Simulation summary

| Crystal | System | Functional | Remark | Defect segregation energy E_seg, referenced to the same defect in bulk silicon (negative if bound) [eV] |
|---|---|---|---|---|
| diffusion of the interstitial H along the Σ5 (001) twist grain boundary in diamond-cubic Si | q = 0 e | HSE06 | not checked against measurements | -0.72 |